First-principles data

LDA run on Ga2AlAs2Sb (Pmn21), (100) surface, 6.2 Å film (remark: doubtful: it includes the strain energy of another functional's geometry) finished: E_surf = 0.80 J/m²
PBE run on CdPbSSe (11-20) surface (R3m, No. 160), film thickness 4.2 Å finished: E_surf = 0.23 J/m²
LDA run on CN2Zr3 (10-10) surface (P-3m1, No. 164), film thickness 5.6 Å (remark: doubtful: it includes the strain energy of another functional's geometry) finished: E_surf = 3.28 J/m²
PBEsol run on Ge2O6Ti (001) surface (C2, No. 5), film thickness 17.3 Å finished: E_surf = 0.71 J/m²
r2SCAN+rVV10 run on hcp Tc (10-10) surface (P6_3/mmc, No. 194), film thickness 9.4 Å (remark: doubtful: it includes the strain energy of another functional's geometry) finished: E_surf = 3.05 J/m²
LDA run on HfOS (001) surface (P2_13, No. 198), film thickness 8.4 Å (remark: doubtful: it includes the strain energy of another functional's geometry) finished: E_surf = 1.80 J/m²
PBE run on PdNiGe (Amm2), (010) surface, 22.2 Å film finished: E_surf = 1.50 J/m²
MEAM (force field) run on Co2Fe2Mn (010) surface (Imm2, No. 44), film thickness 5.2 Å finished: E_surf = 2.20 J/m²
AM05 run on HINaRb (110) surface (P4mm, No. 99), film thickness 9.2 Å finished: E_surf = 0.09 J/m²
PW91 run on CNTi2 (10-10) surface (R-3m, No. 166), film thickness 4.3 Å (remark: doubtful: it includes the strain energy of another functional's geometry) finished: E_surf = 3.42 J/m²
revPBE run on TeZr (11-20) surface (P-6m2, No. 187), film thickness 15.2 Å (remark: doubtful: it includes the strain energy of another functional's geometry) finished: E_surf = 0.92 J/m²
PBEsol run on SeTi (001) surface (Pnma, No. 62), film thickness 9.3 Å finished: E_surf = 1.28 J/m²